First-principles data

Calculations on polar orthorhombic (Pca21) Hf$_{0.5}$Zr$_{0.5}$O$_{2}$ (Hf$_{16}$Zr$_{16}$O$_{64}$ SQS supercell, one configuration, matched to the polar phase's (001) plane at -1% biaxial strain, own lowest-energy orientation) with r2SCAN+rVV10 (remark: not checked against measurements) yield a ΔE relative to the polar Pca2_1 film of 0.0 meV per formula unit.

Calculations on antipolar orthorhombic (Pbca) Hf0.5Zr0.5O2 with Ca on 3.12% of the cation sites and compensating vacancies on 1.56% of the O sites (clamped to the polar phase's (001) plane at +1% biaxial strain, in its own lowest orientation, one quasi-random Zr16Hf15CaO63 cell) with r2SCAN+rVV10 (remark: not checked against measurements) yield a ΔE relative to the polar Pca2_1 film of -19.3 meV per formula unit.

With r2SCAN+rVV10, we obtain for tetragonal (P42/nmc) ZrO2 with Ce on 6.25% of the cation sites (clamped to the polar phase's (111) plane at -3% biaxial strain, in its own lowest orientation, one quasi-random Zr30Ce2O64 cell) (remark: this method missed its lab check; the tetragonal cell is distorted, and is tetragonal only on average) a ΔE relative to the polar Pca2_1 film of -36.8 meV per formula unit.

Calculations on barium-doped o-HfO$_{2}$ (Pbcn), dopant content 3.12% of cation sites, compensating oxygen-vacancy content 1.56% of oxygen sites (Hf$_{31}$BaO$_{63}$ SQS supercell, one configuration, matched to the polar phase's (001) plane at -1% biaxial strain, own lowest-energy orientation) with DFT-PBEsol (remark: not checked against measurements) yield a ΔE relative to the polar Pca2_1 film of 61.0 meV per formula unit.

Calculations on tetragonal-phase HfO$_{2}$ with space group P42/nmc (-3% biaxial strain relative to the polar phase's (001) plane, lowest-energy orientation for this phase) with DFT (LDA) (remark: the same calculation in r2SCAN+rVV10 missed its lab check) yield a ΔE relative to the polar Pca2_1 film of 32.7 meV per formula unit.

With DFT (LDA), we obtain for Ti-substituted Pca2₁ ZrO$_{2}$, 6.25% of cation sites (Zr$_{30}$Ti$_{2}$O$_{64}$ SQS supercell, one configuration, matched to the polar phase's (001) plane at -3% biaxial strain, own lowest-energy orientation) (remark: not checked against measurements) a ΔE relative to the polar Pca2_1 film of -62.5 meV per formula unit.

With DFT (LDA), we obtain for the antipolar Pbca phase of Hf$_{0.5}$Zr$_{0.5}$O$_{2}$ with Y substituted on 6.25% of the cation sites and 1.56% of the O sites vacant for charge compensation (Hf$_{15}$Zr$_{15}$Y$_{2}$O$_{63}$ SQS supercell, one configuration, matched to the polar phase's (001) plane at +3% biaxial strain, own lowest-energy orientation) (remark: not checked against measurements) a ΔE relative to the polar Pca2_1 film of -31.3 meV per formula unit.

With r2SCAN+rVV10, we obtain for tetragonal P42/nmc ZrO$_{2}$ with Gd substituting 6.25% of the cation sites and charge-compensating vacancies on 1.56% of the O sites (Zr$_{30}$Gd$_{2}$O$_{63}$ SQS supercell, one configuration, matched to the polar phase's (001) plane at 0% biaxial strain, own lowest-energy orientation) (remark: this method missed its lab check) a ΔE relative to the polar Pca2_1 film of 6.6 meV per formula unit.

With DFT (LDA), we obtain for Ce-substituted Pca2₁ HfO$_{2}$, 6.25% of cation sites (Hf$_{30}$Ce$_{2}$O$_{64}$ SQS supercell, one configuration, matched to the polar phase's (001) plane at +2% biaxial strain, own lowest-energy orientation) (remark: not checked against measurements) a ΔE relative to the polar Pca2_1 film of -11.4 meV per formula unit.

With r2SCAN+rVV10, we obtain for antipolar orthorhombic (Pbca) Hf0.5Zr0.5O2 with Ti on 6.25% of the cation sites (clamped to the polar phase's (001) plane at +3% biaxial strain, in its own lowest orientation, one quasi-random Hf15Zr15Ti2O64 cell) (remark: not checked against measurements) a ΔE relative to the polar Pca2_1 film of -10.6 meV per formula unit.

With HSE06 on r2SCAN+rVV10 geometries, we obtain for tetragonal P42/nmc ZrO$_{2}$ with Y substituting 6.25% of the cation sites and charge-compensating vacancies on 1.56% of the O sites (Zr$_{30}$Y$_{2}$O$_{63}$ SQS supercell, one configuration, matched to the polar phase's (001) plane at -1% biaxial strain, own lowest-energy orientation) (remark: the same calculation in r2SCAN+rVV10 missed its lab check) a ΔE relative to the polar Pca2_1 film of 5.1 meV per formula unit.

With DFT-r2SCAN, we obtain for the antipolar Pbca phase of HfO$_{2}$ with Mg substituted on 3.12% of the cation sites and 1.56% of the O sites vacant for charge compensation (Hf$_{31}$MgO$_{63}$ SQS supercell, one configuration, matched to the polar phase's (001) plane at -3% biaxial strain, own lowest-energy orientation) (remark: not checked against measurements) a ΔE relative to the polar Pca2_1 film of -85.4 meV per formula unit.

With DFT-r2SCAN, we obtain for the antipolar Pbca phase of Hf$_{0.5}$Zr$_{0.5}$O$_{2}$ with 6.25% Si substitution on the cation sublattice (Hf$_{15}$Zr$_{15}$Si$_{2}$O$_{64}$ SQS supercell, one configuration, matched to the polar phase's (111) plane at 0% biaxial strain, own lowest-energy orientation) (remark: not checked against measurements) a ΔE relative to the polar Pca2_1 film of 30.1 meV per formula unit.

With HSE06 on r2SCAN+rVV10 geometries, we obtain for polar orthorhombic (Pca21) HfO2 with uncompensated vacancies on 3.12% of the O sites (clamped to the polar phase's (001) plane at 0% biaxial strain, in its own lowest orientation, Hf32O62 cell) (remark: not checked against measurements) a ΔE relative to the polar Pca2_1 film of 0.0 meV per formula unit.

With DFT-PBEsol, we obtain for antipolar orthorhombic (Pbca) ZrO2 with Al on 6.25% of the cation sites and compensating vacancies on 1.56% of the O sites (clamped to the polar phase's (001) plane at -2% biaxial strain, in its own lowest orientation, one quasi-random Zr30Al2O63 cell) (remark: not checked against measurements) a ΔE relative to the polar Pca2_1 film of -17.0 meV per formula unit.

With r2SCAN+rVV10, we obtain for monoclinic (P21/c) ZrO2 with Si on 6.25% of the cation sites (clamped to the polar phase's (001) plane at -2% biaxial strain, in its own lowest orientation, one quasi-random Zr30Si2O64 cell) (remark: not checked against measurements; the monoclinic phase is strongly distorted) a ΔE relative to the polar Pca2_1 film of -26.1 meV per formula unit.